DFT results

Calculations on Br3Cl3Cs2Pb2 in Pmmm, No. 47 with SevenNet-0 (machine-learned potential) (remark: without LO-TO splitting) yield a highest phonon wavenumber at q = 0 (without LO–TO splitting) of 200 cm⁻¹. With PET-MAD-S 1.6 (machine-learned potential), we obtain for CdHgSTe in P4/mmm (remark: without LO-TO splitting) a highest phonon wavenumber at q = 0 (without LO–TO splitting) of 164 cm⁻¹. With PBE, we obtain for NiSi2 in Fm-3m, No. 225 (-1% uniaxial strain along [111]) (remark: without LO-TO splitting) a highest phonon wavenumber at q = 0 (without LO–TO splitting) of 322 cm⁻¹. Calculations on ordered GeSe0.5Te0.5 in P4/mmm, No. 123 with PET-MAD-S 1.6 (machine-learned potential) (remark: without LO-TO splitting) yield a highest phonon wavenumber at q = 0 (without LO–TO splitting) of 94 cm⁻¹. With PBEsol, we obtain for CdS2Se2Zn3 in R3m, No. 160 (+2.4% biaxial strain in the (11-20) plane) (remark: without LO-TO splitting) a highest phonon wavenumber at q = 0 (without LO–TO splitting) of 315 cm⁻¹. With PBEsol, we obtain for ordered Ge0.75Si0.25 in P6_3mc, No. 186 (-2.4% biaxial strain in the (0001) plane) (remark: without LO-TO splitting) a highest phonon wavenumber at q = 0 (without LO–TO splitting) of 416 cm⁻¹. Calculations on GeSi11 in Pmm2, No. 25 (+3% uniaxial strain along [010], other dimensions held) with GFN1-xTB (tight binding) (remark: without LO-TO splitting) yield a highest phonon wavenumber at q = 0 (without LO–TO splitting) of 425 cm⁻¹. With SevenNet-0 (machine-learned potential), we obtain for O6Pb2RuTi in Fm-3m, No. 225 (remark: without LO-TO splitting) a highest phonon wavenumber at q = 0 (without LO–TO splitting) of 734 cm⁻¹. With MACE-MPA-0 (machine-learned potential), we obtain for Al2CrMn in Fm-3m, No. 225 (on the lattice of MnCrGa2) (remark: without LO-TO splitting) a highest phonon wavenumber at q = 0 (without LO–TO splitting) of 263 cm⁻¹. Calculations on HfO6Pb2Zr in Amm2, No. 38 with SevenNet-l3i5 (machine-learned potential) (remark: without LO-TO splitting) yield a highest phonon wavenumber at q = 0 (without LO–TO splitting) of 691 cm⁻¹. Calculations on BaSrTi2O6 in R3m (+2% biaxial strain in the (0001) plane, other dimensions held) with PBEsol (remark: without LO-TO splitting) yield a highest phonon wavenumber at q = 0 (without LO–TO splitting) of 766 cm⁻¹. With MACE-MPA-0 (machine-learned potential), we obtain for B2MgSi2 in Pnnm, No. 58 (remark: without LO-TO splitting) a highest phonon wavenumber at q = 0 (without LO–TO splitting) of 611 cm⁻¹. With PET-MAD-S 1.6 (machine-learned potential), we obtain for a two-dimensional (2D) nanosheet of Sc2Te3 (-1% uniaxial strain along a shortest lattice vector) (remark: without LO-TO splitting) a highest phonon wavenumber at q = 0 (without LO–TO splitting) of 253 cm⁻¹. With PBEsol, we obtain for Al4AsGaP4 in R3m, No. 160 (at 2 GPa) (remark: without LO-TO splitting) a highest phonon wavenumber at q = 0 (without LO–TO splitting) of 477 cm⁻¹. With PET-OMAD-S (machine-learned potential), we obtain for a two-dimensional (2D) nanosheet of PtSe4Sn (+2% biaxial strain in its plane) (remark: without LO-TO splitting) a highest phonon wavenumber at q = 0 (without LO–TO splitting) of 225 cm⁻¹. Calculations on Cd2MgO4Zn in Cm, No. 8 with MACE-MPA-0+D3(BJ) (machine-learned potential) (remark: without LO-TO splitting) yield a highest phonon wavenumber at q = 0 (without LO–TO splitting) of 547 cm⁻¹.